Calculated properties

DFT (r2SCAN) predicts that gold aluminum selenide (AuAlSe₂) [I4̄2d, tetragonal] has a ρ of 6.547 g/cm3, an average nearest-neighbour interatomic distance of 2.458 Å, a length of lattice vector a of 5.897 Å, a length of lattice vector c of 11.14 Å and an average of the 4 shortest interatomic distances from the Au site of 2.619 Å. WC gives the Zr-W-Ir compound ZrWIr₆ [P4/mmm, tetragonal] (remark: doubtful: it includes the strain energy of another functional's geometry) a ΔH_f of -0.56 eV atom⁻¹. SOGGA gives AlB2-type hafnium diboride [P6/mmm, hexagonal] a minimum optical phonon frequency ω_min at the Γ point (imaginary modes negative) of 459.3 cm-1. DFT (r2SCAN) predicts that Ba₃SrCl₄Br₄ [I4mm, tetragonal] has a V/N of 34.5 Å3/atom. DFT-PBEsol gives the Hf-W-Cu compound Hf₂WCu [P4/mmm, tetragonal] a θ_D from the mean sound velocity of 263.0 K. DSH gives Ga3BP4 [P-4m2] (+1.5% biaxial strain in the (001) plane) a calculated lowest direct band-gap energy E_dir of 1.506 eV. DFT (r2SCAN) predicts that Zn₂GaNO₂ [Cmc2₁, orthorhombic] has a ΔH_f of -1.29 eV atom⁻¹. r2SCAN+D3(BJ)-ATM+SOC gives titanium zinc aluminum nitride (Ti₄ZnAlN₂) [P6̄m2, hexagonal] a ΔH_f of -1.25 eV atom⁻¹. PET-MAD-S 1.6 (machine-learned potential) gives Sn₂Ge₃S₂Te₃ [Cm, monoclinic] a ΔH_f of -0.17 eV atom⁻¹. TASK gives Ge₅Si₂C [P3m1, trigonal] (+0.75% uniaxial strain along [11-20]) a density of electronic states g(E) within roughly 0.2 eV on either side of the Fermi level of 0.053 states/eV per atom. r2SCAN+SOC gives Nb₂W₃C₂N₃ [P6̄m2, hexagonal] a density of electronic states g(E) within roughly 0.2 eV on either side of the Fermi level of 0.255 states/eV per atom. DFT-PBEsol predicts that the V-Pd compound V₃Pd [Cmmm, orthorhombic] has a minimum optical phonon frequency ω_min at the Γ point (imaginary modes negative) of 17.89 cm-1. hybrid DFT (HSE06) predicts that the Ta-V compound Ta₅V₂ [R3̄m, rhombohedral] has a density of electronic states g(E) within roughly 0.2 eV on either side of the Fermi level of 1.078 states/eV per atom. PET-OMAD-S (machine-learned potential) gives Ga4Al2N3P3 [P3m1] an elastic tensor component C44 of 48.38 GPa, an isotropic Poisson ratio (VRH) of 0.289, a Vickers hardness (empirical model) of 8.356 GPa, a polycrystalline longitudinal sound velocity of 6.596 km/s, a transverse acoustic velocity v_T in polycrystalline form of 3.592 km/s and a θ_D from the mean sound velocity of 482.7 K. DFT-PBEsol predicts that CaCo₂BP [I4mm, tetragonal] has a minimum optical phonon frequency ω_min at the Γ point (imaginary modes negative) of 189.6 cm-1, an ab-plane electron-phonon resistivity at 300 K of 19.00 μΩ cm, a phonon-limited electrical resistivity ρ_c at 300 K of 13.34 μΩ cm, an electron-phonon coupling parameter of 0.184 and a conduction-electron mean free path at 300 K of 10.45 nm. DFT-PBEsol predicts that scandium hafnium selenide (Sc₂HfSe₄) [Cmmm, orthorhombic] has a θ_D from the mean sound velocity of 316.0 K. DFT (r2SCAN) gives magnesium bismuth sulfide (Mg₂BiS) [R3̄m, rhombohedral] a density of electronic states g(E) within roughly 0.2 eV on either side of the Fermi level of 0.214 states/eV per atom and a mean Fermi speed of 9.230 10⁵ m/s. DFT (r2SCAN) predicts that the Ni-Ga-Zn compound Ni₃Ga₂Zn [P3̄m1, trigonal] has an ab-plane electron-phonon resistivity at 300 K of 9.594 μΩ cm, a phonon-limited electrical resistivity ρ_c at 300 K of 9.798 μΩ cm, an electron-phonon coupling parameter of 0.420 and a conduction-electron mean free path at 300 K of 9.790 nm. PBEsol+SOC predicts that vacancy-ordered double perovskite cesium tellurium bromide [Fm3̄m, cubic] has a conduction-band effective mass of 0.47 m_0. DFT-PBEsol gives Sr₂F₂ClBr [P4mm, tetragonal] an elastic tensor component C33 of 55.31 GPa, an elastic tensor component C44 of 26.32 GPa, an isotropic Poisson ratio (VRH) of 0.288, a polycrystalline longitudinal sound velocity of 4.225 km/s, a transverse acoustic velocity v_T in polycrystalline form of 2.304 km/s and a θ_D from the mean sound velocity of 280.2 K. PET-MAD-S 1.6 (machine-learned potential) gives ZrNbCGe [P3̄m1, trigonal] a V/N of 15.3 Å3/atom. RPA@r2SCAN gives chalcopyrite-type NaPN₂ a ΔH_f of -0.69 eV atom⁻¹. DFT (r2SCAN) predicts that Na2SrGeBr6 [R3] has a V/N of 31.7 Å3/atom. DFT-PBEsol predicts that Al₂B₃N₄As [Imm2, orthorhombic] has a G_H of 159.5 GPa, a VRH-averaged elastic modulus E of 386.9 GPa, an isotropic Poisson ratio (VRH) of 0.213, a Vickers hardness (empirical model) of 24.08 GPa, a polycrystalline longitudinal sound velocity of 10.47 km/s and a transverse acoustic velocity v_T in polycrystalline form of 6.326 km/s.